wurtzite BeO, substitutional H on the O site (HO), defect charge -1, off-center H resembling an interstitial next to a vacancy, scattering by free carriers excluded, 1e20 defects per cm³ by PBEsol (partly with r2SCAN force constants) + T-matrix and Boltzmann transport (remark: the same calculation in r2SCAN missed its lab check on dopants that give free carriers; the defect's scattering is probably a little low) => mean phonon-defect scattering rate (3 THz) 1.8 ns⁻¹, mean phonon-defect scattering rate (4 THz) 6.8 ns⁻¹, mean phonon-defect scattering rate (6 THz) 53 ns⁻¹, mean phonon-defect scattering rate (8 THz) 100 ns⁻¹, mean phonon-defect scattering rate (12 THz) 150 ns⁻¹, mean phonon-defect scattering rate (16 THz) 160 ns⁻¹